Simulation summary

We ran PBE on C11b NbSi2 [I4/mmm] and found that its lowest zone-center optical phonon frequency (negative if imaginary) is 263.5 cm⁻¹.
We ran r2SCAN on Ga2Al2SnO8 [C2/m] and found that its lowest zone-center optical phonon frequency (negative if imaginary) is 131.5 cm⁻¹, its average high-frequency dielectric constant is 3.322 and its zero-frequency electronic refractive index (directional average) is 1.823.
When tetragonal ordered Cd0.5Hg0.5S [P-4m2] (on the lattice of CdHgSe2) is calculated with PBE, the lowest zone-center optical phonon frequency (negative if imaginary) is 38.10 cm⁻¹.
We ran PET-MAD-S 1.6 (machine-learned potential) on cubic Ti4PdPt3Sn4 [P-43m] and found that its lowest zone-center optical phonon frequency (negative if imaginary) is 77.16 cm⁻¹.
We ran rev-vdW-DF2 on hexagonal InBN2 [P-6m2] and found that its lowest zone-center optical phonon frequency (negative if imaginary) is -283.2 cm⁻¹.
We ran PBEsol on hcp Al [P6_3/mmc] and found that its lowest zone-center optical phonon frequency (negative if imaginary) is 145.3 cm⁻¹.
When hexagonal ordered Sc0.75Al0.25N [P-6m2] is calculated with PBEsol, the lowest zone-center optical phonon frequency (negative if imaginary) is 189.8 cm⁻¹, the average high-frequency dielectric constant is 7.200 and the zero-frequency electronic refractive index (directional average) is 2.683.
When tetragonal ordered Sc0.5In0.5N [P4/nmm] is calculated with PBE, the lowest zone-center optical phonon frequency (negative if imaginary) is 110.5 cm⁻¹.
Experimentally, PbTiO3 (P4mm) has an electronic permittivity of 6.25 and a refractive index of 2.668 (ceramic, at 633 nm). We ran PBE on tetragonal PbTiO3 [P4mm] and found that its lowest zone-center optical phonon frequency (negative if imaginary) is 94.91 cm⁻¹, its average high-frequency dielectric constant is 6.149 and its zero-frequency electronic refractive index (directional average) is 2.480.
When Zn2SSe [P3m1] (+0.75% uniaxial strain along [11-20]) is calculated with Stillinger-Weber (force field), the lowest zone-center optical phonon frequency (negative if imaginary) is 97.91 cm⁻¹.
We ran PET-OMat-S (machine-learned potential) on trigonal CaCd2Sb2 [P-3m1] and found that its lowest zone-center optical phonon frequency (negative if imaginary) is 44.74 cm⁻¹.
When MgHgZn2 [Fm-3m] (on the lattice of MgAuZn2) is calculated with PBEsol, the lowest zone-center optical phonon frequency (negative if imaginary) is 131.3 cm⁻¹.
When Hf3Co3Ge2Si [P-6] is calculated with PET-OMat-S (machine-learned potential), the lowest zone-center optical phonon frequency (negative if imaginary) is 57.40 cm⁻¹.
We ran r2SCAN on tetragonal VTaC2 [P4/mmm] and found that its lowest zone-center optical phonon frequency (negative if imaginary) is 199.9 cm⁻¹.
We ran LDA on WC-type MoN (+3% biaxial strain in the (0001) plane) and found that its lowest zone-center optical phonon frequency (negative if imaginary) is 463.8 cm⁻¹.
When trigonal Mg2SiO4 [P-3m1] (+3% biaxial strain in the (10-10) plane) is calculated with r²SCAN+D3(BJ), the lowest zone-center optical phonon frequency (negative if imaginary) is 143.5 cm⁻¹.